compound & space group & theory & remark & highest zone-center phonon [cm⁻¹] \\
\hline
stibnite Sb2S3 & Pnma & vdW-DF3-opt2 & without LO-TO splitting & 319 \\